{"compound": "MnPtNi2", "space_group": "Pmm2", "method": "DFT-PBE", "electronic density of states near the Fermi level (within about 0.2 eV) [states/eV per atom]": 0.919, "mean carrier speed at the Fermi energy [10⁵ m/s]": 2.733, "spin polarisation near the Fermi level [%]": -45.02, "highest spin magnetic moment among all atomic sites [Bohr magnetons]": 3.607}
{"compound": "trigonal HfPd2Te4Se2", "space_group": "#156", "system": "(0001)-plane biaxial strain: +0.8%", "method": "DFT (LDA)", "electronic density of states near the Fermi level (within about 0.2 eV) [states/eV per atom]": 0.480}
{"compound": "CoFe", "space_group": "Pm-3m", "method": "DFT-r2SCAN", "electronic density of states near the Fermi level (within about 0.2 eV) [states/eV per atom]": 0.401, "spin polarisation near the Fermi level [%]": -33.40, "highest spin magnetic moment among all atomic sites [Bohr magnetons]": 2.986, "observed": "ordered moment 2.9 μB (for Fe, ordered alloy, neutron diffraction and magnetometer)"}
{"compound": "hexagonal CaCdGe", "space_group": "#189", "method": "DFT-PBEsol", "remark": "doubtful", "electronic density of states near the Fermi level (within about 0.2 eV) [states/eV per atom]": 0.108}
{"compound": "tetragonal Ni2Cu3", "space_group": "#139", "system": "under uniaxial strain of +3% in the [110] direction", "method": "DFT-PBE", "remark": "doubtful", "electronic density of states near the Fermi level (within about 0.2 eV) [states/eV per atom]": 0.825}
{"compound": "trigonal HfZrVN3", "space_group": "#156", "method": "DFT (LDA)", "remark": "doubtful", "electronic density of states near the Fermi level (within about 0.2 eV) [states/eV per atom]": 0.496}
{"compound": "ZrTiSe4", "space_group": "I-4m2", "system": "+3% biaxial strain in the (001) plane", "method": "revPBE", "remark": "doubtful", "electronic density of states near the Fermi level (within about 0.2 eV) [states/eV per atom]": 0.184}
{"compound": "FeNi", "space_group": "P4/mmm", "system": "on the lattice of FePd", "method": "DFT (LDA)", "electronic density of states near the Fermi level (within about 0.2 eV) [states/eV per atom]": 0.920, "mean carrier speed at the Fermi energy [10⁵ m/s]": 3.739, "spin polarisation near the Fermi level [%]": -62.56, "highest spin magnetic moment among all atomic sites [Bohr magnetons]": 2.847, "observed": "unstrained Fe0.5Ni0.5 (alloy, Fm-3m): ordered moment 2.54 μB (single crystal, for Fe, 300 K, disordered, neutron scattering)"}
{"compound": "trigonal Fe3CoPtNi", "space_group": "#156", "system": "(0001)-plane biaxial strain: -0.75%", "method": "DFT (LDA)", "electronic density of states near the Fermi level (within about 0.2 eV) [states/eV per atom]": 1.180, "highest spin magnetic moment among all atomic sites [Bohr magnetons]": 2.377, "E_strained − E_unstrained [meV/atom]": 1.698, "average of the two in-plane principal stresses (tension taken as positive) [GPa]": -3.222}
{"compound": "orthorhombic rhodium germanide", "system": "[001], [010] shear strain component = +1.2%", "method": "DFT-PBE", "electronic density of states near the Fermi level (within about 0.2 eV) [states/eV per atom]": 0.480, "E_strained − E_unstrained [meV/atom]": 0.505, "shear stress τ [GPa]": 0.859}
{"compound": "NbSnS4", "system": "sheet", "method": "DFT-PBE", "electronic density of states near the Fermi level (within about 0.2 eV) [states/eV per atom]": 0.476}
{"compound": "trigonal ordered Ga0.5Al0.5Bi", "space_group": "#156", "method": "PW91", "electronic density of states near the Fermi level (within about 0.2 eV) [states/eV per atom]": 0.031}
{"compound": "orthorhombic HfTi2TaSi4", "space_group": "#47", "method": "DFT-PBE", "electronic density of states near the Fermi level (within about 0.2 eV) [states/eV per atom]": 0.580}
{"compound": "tetragonal CoPt3AgCd3", "space_group": "#99", "method": "DFT-PBE", "electronic density of states near the Fermi level (within about 0.2 eV) [states/eV per atom]": 0.686, "spin polarisation near the Fermi level [%]": -50.17, "highest spin magnetic moment among all atomic sites [Bohr magnetons]": 1.659}
{"compound": "AuAl", "space_group": "Pnma", "system": "on the lattice of AuGa", "method": "DFT-PBEsol", "electronic density of states near the Fermi level (within about 0.2 eV) [states/eV per atom]": 0.216}
{"compound": "FeCoMnNi", "space_group": "Pmmm", "system": "on the lattice of FeCoPtNi", "method": "DFT-PBEsol", "remark": "doubtful", "electronic density of states near the Fermi level (within about 0.2 eV) [states/eV per atom]": 1.478, "spin polarisation near the Fermi level [%]": -29.62}
{"compound": "trigonal IrRh2", "space_group": "#164", "system": "(0001) biaxial strain, ε_∥ = -2.4%, ε_⊥ = 0", "method": "PW91", "electronic density of states near the Fermi level (within about 0.2 eV) [states/eV per atom]": 1.131}
{"compound": "trigonal Au2PbHfO4", "space_group": "#164", "system": "cell parameters taken from Ag2PbHfO4", "method": "DFT-PBE", "remark": "doubtful", "electronic density of states near the Fermi level (within about 0.2 eV) [states/eV per atom]": 0.182}
{"compound": "tetragonal Ta2Te", "space_group": "#129", "method": "rev-vdW-DF2", "electronic density of states near the Fermi level (within about 0.2 eV) [states/eV per atom]": 0.722}
{"compound": "SiPb", "space_group": "I-4m2", "method": "DFT-r2SCAN", "electronic density of states near the Fermi level (within about 0.2 eV) [states/eV per atom]": 0.453, "mean carrier speed at the Fermi energy [10⁵ m/s]": 12.08}
{"compound": "SiC", "space_group": "Imm2", "method": "revPBE", "electronic density of states near the Fermi level (within about 0.2 eV) [states/eV per atom]": 0.252}
{"compound": "tetragonal BaIn4Si3", "space_group": "#123", "system": "under uniaxial strain of +2.4% in the [100] direction", "method": "revPBE", "electronic density of states near the Fermi level (within about 0.2 eV) [states/eV per atom]": 0.481, "E_strained − E_unstrained [meV/atom]": 0.616, "stress along the uniaxial loading direction (positive for tension) [GPa]": 0.227}
{"compound": "trigonal CrMoN2", "space_group": "#156", "system": "(0001)-plane biaxial strain: -0.5%", "method": "DFT-PBEsol", "electronic density of states near the Fermi level (within about 0.2 eV) [states/eV per atom]": 0.534, "E_strained − E_unstrained [meV/atom]": 1.116, "average of the two in-plane principal stresses (tension taken as positive) [GPa]": -3.828}
{"compound": "tetragonal La2RuCuSb4", "space_group": "#115", "system": "(100)-plane biaxial strain: -1%", "method": "DFT-PBEsol", "electronic density of states near the Fermi level (within about 0.2 eV) [states/eV per atom]": 0.724, "highest spin magnetic moment among all atomic sites [Bohr magnetons]": 0.000}
{"compound": "trigonal YbSiCO", "space_group": "#156", "method": "DFT-PBEsol", "electronic density of states near the Fermi level (within about 0.2 eV) [states/eV per atom]": 0.785}
{"compound": "tetragonal W4Ag", "space_group": "#87", "method": "DFT (LDA)", "electronic density of states near the Fermi level (within about 0.2 eV) [states/eV per atom]": 0.797}
{"compound": "GaSb", "space_group": "I-4m2", "method": "DFT (LDA)", "electronic density of states near the Fermi level (within about 0.2 eV) [states/eV per atom]": 0.379, "mean carrier speed at the Fermi energy [10⁵ m/s]": 12.28, "relative energy vs. the wurtzite polymorph [meV/atom]": 131.8}
{"compound": "orthorhombic PtAuCu2Zn4", "space_group": "#47", "method": "WC", "electronic density of states near the Fermi level (within about 0.2 eV) [states/eV per atom]": 0.269}
{"compound": "cubic lanthanum monotelluride", "space_group": "#225", "system": "cell parameters taken from LaSe", "method": "DFT-PBEsol", "electronic density of states near the Fermi level (within about 0.2 eV) [states/eV per atom]": 0.471, "mean carrier speed at the Fermi energy [10⁵ m/s]": 9.575}
{"compound": "tetragonal Ge2Si", "space_group": "#139", "method": "GFN1-xTB (tight binding)", "remark": "doubtful: it relaxed to a cell whose proportions differ from the given one's by over 8%", "electronic density of states near the Fermi level (within about 0.2 eV) [states/eV per atom]": 0.444, "mean carrier speed at the Fermi energy [10⁵ m/s]": 9.329, "relative energy E_rel (reference: P3m1 structure) [meV/atom]": 504.6}
{"compound": "tetragonal lutetium nickel borocarbide", "space_group": "#139", "system": "(110)-plane biaxial strain: +0.5%", "method": "DFT-PBE", "electronic density of states near the Fermi level (within about 0.2 eV) [states/eV per atom]": 0.500, "E_strained − E_unstrained [meV/atom]": 0.635, "average of the two in-plane principal stresses (tension taken as positive) [GPa]": 1.952}
{"compound": "HfTi4N5", "space_group": "I4/m", "method": "LAK", "electronic density of states near the Fermi level (within about 0.2 eV) [states/eV per atom]": 0.450}